DFT results

GGA-PBEsol gives CdGaIr2 [Cmmm, No. 65] an electronic density of states near the Fermi level (within about 0.4 eV) of 0.451 states/eV per atom and a highest zone-center phonon frequency of the computed cell of 236.4 cm^-1.